Simulation summary

An O atom (neighbours In at 2.06 Å (which has 5 O), In at 2.06 Å (6 O), In at 2.14 Å (5 O), In at 2.64 Å (6 O)) in amorphous InGaZnO4 of low density (5.24 g/cm³) (defect-free, quenched sample 3) was studied in r²SCAN ΔSCF (remark: not checked against measurements; a learned potential made the glass), where its core-level O 1s binding-energy shift (relative to its element's mean in the defect-free film) equals -0.37 eV.